## SiOCH, modeled as methylated amorphous SiO₂ with 2.8 Si-CH₃ and 1.4 OH per nm², reaction [C4H12NSi]* + Ru(C6H6)(chd) → [C4H12NSi]Ru(C6H6)* + chd (Ru(C6H6)(chd) = (benzene)(1,3-cyclohexadiene)ruthenium) at a full inhibitor layer of bis(dimethylamino)dimethylsilane (bound by SiMe2(NMe2)2 + H* → SiC4H12N* + C2H7N; 0.7 per nm²), 1.45 nm² surface unit cell
HSE06-D3(BJ)//r2SCAN+rVV10 results
remark: not checked against measurements; one patch of a glass that a learned potential made; the slab may have a lower form
overall energy change of reaction from isolated reactants to isolated products: 2.14 eV